Compound  Space group  System  Method  Remark  Result
CdI2-type PdTe₂  -  biaxial ε_∥ = -3%, (10-10) plane  LDA  doubtful  energy relative to the unstrained cell 14.05 meV/atom
In₄HgSb₄Se  R3m, rhombohedral  +1.6% [11-20] uniaxial strain, lateral dimensions fixed  PET-OMat-S (machine-learned potential)  -  energy relative to the unstrained cell 1.814 meV/atom; uniaxial stress, positive in tension 0.981 GPa
Ge2Te5  C2/m  +5.4% shear strain between [100] and [010]  SevenNet-l3i5 (machine-learned potential)  -  energy relative to the unstrained cell 1.853 meV/atom; shear stress 0.339 GPa
Ni3In  Pm-3m  +4.5% shear strain between [001] and [110]  PET-OMat-S (machine-learned potential)  -  energy relative to the unstrained cell 7.540 meV/atom; shear stress 4.065 GPa